{"compound": "Si(100)-(2×1) surface with all dimers doubly occupied by Br (one per dimer atom)", "system": "one impact of a neutral 50 eV Ar atom, incident along the normal, aimed at a point 0.1 Å from the highest atom, which is Br, on a line that passes 0.10 Å from Br 2.1 Å above the top and 0.70 Å from Si at the top, slab at 0 K, at the moment of the greatest force on the projectile", "method": "PBEsol on r2SCAN geometries", "remark": "not checked against measurements; one trajectory, not a mean", "potential energy U, with U = 0 for the slab at rest and the projectile infinitely far away [eV]": 33.77}